We ran r2SCAN+rVV10 on rev-vdW-DF2 geometries on an ordered monolayer of the thiol C12H26S (R-SH → RS* + H*, R = dodecyl, H* on a surface anion) on Al2O3(0001) (α phase, clean surface) (remark: this kind of calculation missed its lab check) and found that its packing density with the lowest energy per molecule (out of 2.56, 3.41 and 5.11) is 3.41 molecules/nm². We ran optB88-vdW on rev-vdW-DF2 geometries on an ordered monolayer of the phosphonic acid C4H11O3P (R-PO(OH)2 → RPO3H* + ½ H2, R = butyl) on bare Cu(111) (remark: this kind of calculation missed its lab check) and found that its packing density with the lowest energy per molecule (out of 3.64, 4.55 and 5.21) is 4.55 molecules/nm². We ran BEEF-vdW on rev-vdW-DF2 geometries on an ordered monolayer of the carboxylic acid C19H38O2 (R-COOH → RCOO* + ½ H2, R = octadecyl) on clean W(110) (remark: this kind of calculation missed its lab check; at one density or more, a carboxylate has bent over, and binds through its carbon too) and found that its packing density with the lowest energy per molecule (out of 3.54, 4.04 and 4.72) is 4.72 molecules/nm². When an ordered monolayer of the thiol C2H6S (R-SH → RS* + H*, R = ethyl, H* on a surface anion) on bare m-WO3(001) surface is calculated with r2SCAN+rVV10 on rev-vdW-DF2 geometries (remark: this kind of calculation missed its lab check; at one density or more, protons moved, so the layer isn't quite the equation's product), the packing density with the lowest energy per molecule (out of 1.84 and 3.69) is 3.69 molecules/nm². When an ordered monolayer of the phosphonic acid C11H23O3P (R-PO(OH)2 → RPO3H* + ½ H2, R = undec-10-enyl) on bare Co(0001) is calculated with r2SCAN+rVV10 on rev-vdW-DF2 geometries (remark: this kind of calculation missed its lab check), the packing density with the lowest energy per molecule (out of 3.17, 3.81 and 4.76) is 3.81 molecules/nm². When an ordered monolayer of the phosphonic acid C8H19O3P (R-PO(OH)2 → RPO3H* + ½ H2, R = octyl) on clean Mo(110) is calculated with BEEF-vdW on rev-vdW-DF2 geometries (remark: this kind of calculation missed its lab check), the packing density with the lowest energy per molecule (out of 3.58, 4.09 and 4.77) is 3.58 molecules/nm². We ran BEEF-vdW on rev-vdW-DF2 geometries on an ordered monolayer of the phosphonic acid C6H7O3P (R-PO(OH)2 → RPO3H* + H*, R = phenyl, H* on a surface anion) on bare monoclinic ZrO2(-111) (remark: this kind of calculation missed its lab check; at one density or more, protons moved, so the layer isn't quite the equation's product) and found that its packing density with the lowest energy per molecule (out of 2.25 and 4.51) is 2.25 molecules/nm². We ran optB88-vdW on rev-vdW-DF2 geometries on an ordered monolayer of the phosphonic acid C4H11O3P (R-PO(OH)2 → RPO3H* + ½ H2, R = butyl) on clean Ru(0001) (remark: this kind of calculation missed its lab check) and found that its packing density with the lowest energy per molecule (out of 3.17, 3.97 and 4.54) is 4.54 molecules/nm². When an ordered monolayer of the amine C8H19N (R-NH2 → RNH2*, R = octyl) on bare m-HfO2(001) surface is calculated with optB88-vdW on rev-vdW-DF2 geometries (remark: this kind of calculation missed its lab check; at one density or more, includes a rearrangement of the surface), the packing density with the lowest energy per molecule (out of 2.53 and 3.79) is 2.53 molecules/nm². When an ordered monolayer of the amine C18H39N (R-NH2 → RNH2*, R = octadecyl) on uncoated TiN(100) substrate is calculated with rev-vdW-DF2 (remark: this kind of calculation missed its lab check), the packing density with the lowest energy per molecule (out of 3.2, 3.74 and 4.48) is 3.20 molecules/nm². When an ordered monolayer of the carboxylic acid C9H18O2 (R-COOH → RCOO* + ½ H2, R = octyl) on clean Ta(110) is calculated with BEEF-vdW on rev-vdW-DF2 geometries (remark: this kind of calculation missed its lab check; at one density or more, a carboxylate has bent over, and binds through its carbon too), the packing density with the lowest energy per molecule (out of 3.72, 4.35 and 5.21) is 3.72 molecules/nm². We ran BEEF-vdW on rev-vdW-DF2 geometries on an ordered monolayer of the thiol C12H10S (R-SH → RS* + H*, R = biphenyl-4-yl, H* on a surface anion) on uncoated Cu2O(111) substrate (remark: this kind of calculation missed its lab check; a non-stoichiometric surface may be more stable; at one density or more, the molecules pull a cation off the surface, and may etch it; at one density or more, includes a rearrangement of the surface) and found that its packing density with the lowest energy per molecule (out of 3.23 and 4.84) is 3.23 molecules/nm². We ran optB88-vdW on rev-vdW-DF2 geometries on an ordered monolayer of the carboxylic acid C13H26O2 (R-COOH → RCOO* + H*, R = dodecyl, H* on a surface anion) on bare anatase TiO2(101) slab (remark: this kind of calculation missed its lab check) and found that its packing density with the lowest energy per molecule (out of 2.58, 3.45 and 5.17) is 3.45 molecules/nm². When an ordered monolayer of the thiol C18H38S (R-SH → RS* + H*, R = octadecyl, H* on a surface anion) on bare wurtzite ZnO(10-10) is calculated with rev-vdW-DF2 (remark: this kind of calculation missed its lab check), the packing density with the lowest energy per molecule (out of 2.98, 3.98 and 4.47) is 2.98 molecules/nm². We ran rev-vdW-DF2 on an ordered monolayer of the silanetriol C6H8O3Si (O-H* + R-Si(OH)3 → O-Si(OH)2R* + H2O, R = phenyl) on α-quartz SiO2(0001) with 9.7 geminal silanols per nm² (remark: this kind of calculation missed its lab check; the silanes aren't cross-linked; at one density or more, includes a rearrangement of the surface) and found that its packing density with the lowest energy per molecule (out of 3.25 and 4.87) is 4.87 molecules/nm².